Simulation summary

According to r2SCAN+rVV10, PaSn₂Br₈ [C2/m] has a formation energy of -1.16 eV atom⁻¹.

At the r2SCAN+rVV10 level, PbSmInBr₆ [P-31c] shows a formation energy of -1.43 eV atom⁻¹.

At the r2SCAN meta-GGA level, CaMg2Ga [P4/nmm] shows a formation energy of -0.26 eV atom⁻¹.

According to r2SCAN+rVV10, RbSrZnCl5 [C2/c] has a formation energy of -2.19 eV atom⁻¹.

According to r2SCAN+U, Fe3CrV2(PO4)6 [P1] has a formation energy of -2.33 eV atom⁻¹.

At the r2SCAN meta-GGA level, Cu₂MnAlSe₄ [I-42m] shows a formation energy of -0.66 eV atom⁻¹.

According to r2SCAN meta-GGA, Fe₂Co [P-1] has a formation energy of -0.11 eV atom⁻¹.

At the r2SCAN meta-GGA level, RuRhInSn [Pmmm] shows a formation energy of -0.26 eV atom⁻¹.